Computed values

crystal	symmetry	case	functional	result
NbWCN	Pmma	-4.5% biaxial strain in the (001) plane	r2SCAN	longest W bond length in the first coordination shell 2.164 Å; perpendicular strain ε⊥ along the (001) normal 2.958 %
ordered WGe0.2Si1.8	#42	-0.8% axial strain in the [010] direction	PBE	longest W bond length in the first coordination shell 2.674 Å; mean transverse normal strain 0.110 %
VW3Ge4Si4	Imm2	at 2.5 GPa	PBE	longest W bond length in the first coordination shell 2.756 Å; relative change in volume ΔV/V0 -1.310 %
TiWO5 (titanium tungsten oxide)	#38	biaxially strained by +3.6% in the (001) plane	PBEsol	longest W bond length in the first coordination shell 1.984 Å; perpendicular strain ε⊥ along the (001) normal -2.042 %
W2As3 (tungsten arsenide)	#12	+0.8% axial strain in the [100] direction	PBE	longest W bond length in the first coordination shell 2.891 Å; mean transverse normal strain -0.242 %
Ti-W compound TiW6	#69	biaxially strained by +1.2% in the (001) plane	PBEsol	longest W bond length in the first coordination shell 2.768 Å; perpendicular strain ε⊥ along the (001) normal -1.001 %
ordered W0.5Mo0.5Se2	#51	biaxially strained by +1% in the (100) plane	PBE+D3(BJ)	longest W bond length in the first coordination shell 2.540 Å; perpendicular strain ε⊥ along the (100) normal -0.384 %
W2MoO9 (tungsten molybdenum oxide)	#65	pressure: 2.5 GPa	PBE	longest W bond length in the first coordination shell 1.914 Å; relative change in volume ΔV/V0 -1.428 %
NbW3S7Se	#8	+2% axial strain in the [100] direction	PBE+D3(BJ)	longest W bond length in the first coordination shell 2.543 Å; mean transverse normal strain -0.183 %
wolframite-type iron tungstate	-	+1% axial strain in the [001] direction	PBEsol	longest W bond length in the first coordination shell 2.099 Å; mean transverse normal strain -0.339 %
ordered W0.5Mo0.5	#65	-	PBEsol	longest W bond length in the first coordination shell 2.725 Å
V-W compound VW2	#69	-	PBEsol	longest W bond length in the first coordination shell 3.153 Å
TaW3S8 (tantalum tungsten sulfide)	#25	biaxially strained by +1% in the (010) plane	r²SCAN+D3(BJ)	longest W bond length in the first coordination shell 2.422 Å; perpendicular strain ε⊥ along the (010) normal -0.304 %
Ti-W compound TiW	#65	biaxially strained by -0.8% in the (010) plane	PBE	longest W bond length in the first coordination shell 2.777 Å; perpendicular strain ε⊥ along the (010) normal 0.738 %
ordered W0.25Mo0.75Te2	#44	-0.5% axial strain in the [100] direction	rev-vdW-DF2	longest W bond length in the first coordination shell 2.735 Å; mean transverse normal strain 0.092 %
β-tungsten diphosphide	-	+2.4% axial strain in the [100] direction	LDA	longest W bond length in the first coordination shell 2.486 Å; mean transverse normal strain -0.542 %
Ti2WSi2Ge4	#5	+1.6% axial strain in the [010] direction	r2SCAN	longest W bond length in the first coordination shell 2.852 Å; mean transverse normal strain -0.237 %
wolframite-type MgWO4	P2/c	+1.6% biaxial strain in the (100) plane	PBEsol	longest W bond length in the first coordination shell 2.131 Å; perpendicular strain ε⊥ along the (100) normal -1.452 %
TiWO4 (titanium tungsten oxide)	#65	-	PBE	longest W bond length in the first coordination shell 2.030 Å
W-Al compound WAl4	#8	biaxially strained by -1% in the (010) plane	PBE	longest W bond length in the first coordination shell 2.861 Å; perpendicular strain ε⊥ along the (010) normal 0.557 %
Ta4NbWCN5	Pm	+1.5% uniaxial strain along [010]	PBE	longest W bond length in the first coordination shell 2.023 Å; mean transverse normal strain -0.301 %
WMoAsP	Pmm2	-	PBE	longest W bond length in the first coordination shell 2.574 Å
ordered W0.5Mo0.5N	#25	-0.5% axial strain in the [001] direction	PBE	longest W bond length in the first coordination shell 2.199 Å; mean transverse normal strain 0.114 %
WTi3Si4	Pmm2	-	r2SCAN	longest W bond length in the first coordination shell 3.003 Å